Computed values

Formula  Symmetry  Case  Theory  Result  experiment
Al4SeS3Cl4  #1  -  HSE06+D3  highest zone-centre vibration of the computed cell 581.0 cm⁻¹; energy of mixing from AlSCl and AlSeCl in the C2/m structure 1.644 meV/atom  -
BaSr3Zn2As2Sb2  Pm  -  MACE-MPA-0 (machine-learned potential)  highest zone-centre vibration of the computed cell 243.4 cm⁻¹; energy of mixing from Ba2ZnAsSb and Sr2ZnAsSb in the P21/m structure 4.992 meV/atom  -
Rb2NbSeBr4Cl  #107  -  r²SCAN  highest zone-centre vibration of the computed cell 344.8 cm⁻¹; energy of mixing from Rb2NbSeCl5 and Rb2NbSeBr5 in the I4mm structure 6.580 meV/atom  -
Ru  Fm-3m  -  GGA-PBEsol  highest zone-centre vibration of the computed cell 156.4 cm⁻¹; Poisson's ratio (Hill average) 0.251; longitudinal speed of sound in a polycrystal 7.015 km/s; transverse speed of sound in a polycrystal 4.044 km/s; elastic Debye temperature 563.1 K  Ru (P63/mmc): longitudinal speed of sound = 6530 m/s, Debye temperature = 600 K (0 K); Ru (hcp, P63/mmc): Poisson's ratio = 0.25, transverse speed of sound = 3.74 km/s
ordered Cs0.2K0.2Rb0.6F  #8  -  r²SCAN  highest zone-centre vibration of the computed cell 240.0 cm⁻¹; energy of mixing from CsRb4F5 and CsK4F5 in the C2/m structure 2.379 meV/atom  -
wurtzite MgS  P63mc  -  r²SCAN  highest zone-centre vibration of the computed cell 354.5 cm⁻¹  -
La-Ag-Zn-In compound La2Ag4ZnIn3  #38  -  PET-OMAD-S (machine-learned potential)  highest zone-centre vibration of the computed cell 218.7 cm⁻¹  -
CuAu-I-type PtMn  -  uniaxial strain ∥ [001]: +0.8%  MACE-MPA-0 (machine-learned potential)  highest zone-centre vibration of the computed cell 224.6 cm⁻¹; energy relative to the unstrained cell 0.363 meV/atom; uniaxial stress, positive in tension 0.996 GPa  -
ordered HfSb0.5As0.5Bi  #99  -  PET-OMat-S (machine-learned potential)  highest zone-centre vibration of the computed cell 173.4 cm⁻¹; energy of mixing from HfAsBi and HfSbBi in the P4/nmm structure 28.46 meV/atom  -
Ba3MgO4  P63/mmc  -  rigid-ion Morse (force field)  highest zone-centre vibration of the computed cell 518.6 cm⁻¹  -
manganese aluminum telluride MnAl2Te4  #121  shear strain of +2.25% between the [001] and [110] directions  GGA-PBEsol  highest zone-centre vibration of the computed cell 359.7 cm⁻¹; largest spin moment on one atom 4.201 μB; energy relative to the unstrained cell 0.900 meV/atom; shear stress 0.424 GPa  -
CaCu2Se2  C2/m  -  HSE  highest zone-centre vibration of the computed cell 217.7 cm⁻¹  -